First-principles data

[r²SCAN-D4//ωB97X-D3(BJ)] dipolar dissociation (DD) channel e⁻ + HfF2(OH)2 → F⁻ + [HfF(OH)2]⁺ + e⁻ (gas phase) (remark: not checked against measurements): thermochemical threshold Eth(0 K) = 10.54 eV
[HSE06] c-In2O3, H_i–V_In center, charge -1, spin 1/2, on the In site with 6 O at a mean 2.19 Å, about C1 symmetry, nucleus: H with 1 O at 0.98 Å, part of the defect, 3.6 Å from the atom with the most spin (remark: this charge is never the stable one): ¹H HFC Axx (principal value of smallest magnitude) = -1.46 MHz, middle principal ¹H HFC value by magnitude = -1.79 MHz, largest-magnitude principal value of the ¹H hyperfine tensor = 3.33 MHz
[r²SCAN with HSE06 band edges] rutile TiO2 (P42/mnm, no. 136), Cr_Ti center, μi = μi(pure element) for every species (remark: not checked against measurements): ΔHf (EF = E_VBM + Eg/2) = 3.47 eV, stable charge state q at midgap EF = -1 e
[r²SCAN+rVV10 on rescaled rev-vdW-DF2 geometries] I in place of one Si atom 5.0 Å below the Ni/Si-terminated NiSi(010) surface, axes b < a < c (remark: the same calculation in rev-vdW-DF2 missed its lab check on pure metals): E_sub (I from HI(g) − ½H2(g), Si to Si(s)) = 3.87 eV
[HSE06] H on Se's site in free-standing monolayer InSe (remark: such sites, shapes and spins missed their lab check): total magnetic moment (spin only) in charge state -1 = 0.0 μ_B, d_min(H–In) in charge state -1 = 1.77 Å, net Bader charge of H in the -1 charge state = -0.41 e
[HSE06] Si, I_Si center: highest stable charge q = 2 e, lowest stable charge state = 0.00 e
[HSE06] neodymium-doped wurtzite AlN (8.33% of cation sites), 0 GPa, Al44Nd4N48 quasirandom supercell, single configuration, one polar domain (remark: not checked against measurements): elastic modulus C11 = 346 GPa, elastic modulus C12 = 137 GPa, elastic modulus C13 = 113 GPa, elastic modulus C33 = 335 GPa, elastic modulus C44 = 103 GPa
[r²SCAN + transition-state theory with r²SCAN vibrations] PdAl (P213, no. 198), Pd excess of 0.2 at.% (remark: this method missed its lab check on diffusion in compounds): Arrhenius activation energy of the Pd net-transport diffusion coefficient (not the tracer one) at 300 °C = 1.90 eV, lg D of Pd at 100 °C, mass-transport diffusivity rather than tracer diffusivity, D in cm² s⁻¹ = -30.5, lg D of Pd at 300 °C, mass-transport diffusivity rather than tracer diffusivity, D in cm² s⁻¹ = -21.5, lg D of Pd at 400 °C, mass-transport diffusivity rather than tracer diffusivity, D in cm² s⁻¹ = -19.1, D0 of Pd for net transport (not tracer diffusion) = 1e-05 cm²/s, ΔV* for Pd diffusion (net transport, not tracer) = 0.85 atomic volumes
[HSE06] InGaZnO4 (P2/m, no. 10), Mn_Ga center, Ga and Zn ordered in rows, charge +2, spin 1, about Cs symmetry, nucleus: Mn with 5 O at 1.67 to 2.09 Å, part of the defect and with the most spin (remark: transition-metal guests' couplings missed their lab check; the orbital term is left out, and may be large): isotropic hyperfine constant a of ⁵⁵Mn = -105 MHz, axial hyperfine constant b(⁵⁵Mn) (A∥ = A_iso + 2b) = 52.9 MHz
[harmonic transition-state theory on RPBE//rev-vdW-DF2] the reaction CH3O* → CH3* + O* on Si-terminated C49-TiSi2(021) (axes a < c < b): log10 kf(200 °C) in s⁻¹ = -2.3, log10 kf(300 °C) in s⁻¹ = 0.4, log10 kf(400 °C) in s⁻¹ = 2.3, log10(k_rev/s⁻¹) at 300 °C, per site at unit coverages = -8.9
[HSE06 on r²SCAN geometries] SiC (P63mc, no. 186), Si-site Al at the Si-core 90° partial (Shockley type, basal plane), 4H polytype, Burgers vector 1/3⟨1-100⟩, line along ⟨11-20⟩, glide plane (0001), core structure: glide set, with the double-period reconstruction, one defect per 12.3 Å of line (remark: not checked against measurements): stable q (core site, EF − EV = Eg/2) = -1 e, equilibrium charge state q in the bulk for EF = E_VBM + Eg/2 = -1 e, charge transition level ε(+1/-1) at the dislocation core, relative to the bulk VBM = 1.20 eV
[rev-vdW-DF2] bare Cu(111) surface, ordered monolayer of the thiol C12H10S (R-SH → RS* + ½ H2, R = biphenyl-4-yl), coverage 4.55 molecules nm⁻², 2 per surface cell (remark: this kind of calculation missed its lab check; without the metal adatoms that real thiolates bind; such changes were mostly too negative): coating-induced work function change = -1.41 eV
[optB88-vdW//r²SCAN+rVV10] amorphous SiO2 with 4.1 OH per nm², reaction O-H* + HfCp(NMe2)3 → O-Hf(C5H5)(NMe2)2* + HNMe2 (HfCp(NMe2)3 = (cyclopentadienyl)tris(dimethylamido)hafnium) at a full inhibitor layer of pivalic acid (bound by tBuCOOH + OH* → C5H9O2* + H2O; 2.8 per nm²), less one molecule per cell,, 1.45 nm² cell (remark: not checked against measurements; an unconfirmed saddle; one patch of a glass that a learned potential made; the slab has a lower form): apparent activation energy relative to the separated reactants = -0.65 eV, ΔE‡ (from the adsorbed state) = 0.74 eV, ΔETS, inhibited minus uninhibited surface, each at its best site = 1.26 eV
[BEEF-vdW on rescaled rev-vdW-DF2 geometries] C adatom on the Si-terminated CoSi2(111) surface, C at its most stable site, 2.0 atoms/nm² (remark: the same calculation in rev-vdW-DF2 missed its lab check on pure metals; the thin clean slab is slightly more stable with its upper planes slid): ΔE_ads(C) vs. CH4(g) − 2 H2(g) (< 0 exothermic) = 3.27 eV
[transition-state theory on optB88-vdW//r²SCAN+rVV10] clean Ru(0001) surface, RuO4 adsorbed on a full inhibitor layer of 2,2,6,6-tetramethyl-3,5-heptanedione (enol) (bound by Hthd → C11H19O2* + ½ H2; 1.9 per nm²), less one molecule per cell,, cell footprint 1.57 nm², gas pressure set to 10 Pa (remark: not checked against measurements; the adsorbed precursor has a lower state, perhaps behind a barrier; with estimated vibrations): log10 θ_mol,eq (fractional, non-reactive) at 250 °C = 0.0
[r²SCAN on r²SCAN+rVV10 geometries] clean Pt(111) surface, O atom (in O3Ru; bonded to Ru) of the adsorbed product of the step RuO4 → RuO3* + O*, surface concentration Γ = 0.94 nm⁻² (remark: the program warned about the relaxation's electronic state; the product may have lower forms): ground-state QTAIM charge of O = -0.59 e, net Bader charge of the core-ionized oxygen atom, core-hole charge included = -0.50 e, number of electrons gained by the adsorbate on core-hole formation from Bader analysis, which overestimates the charge transfer = 0.95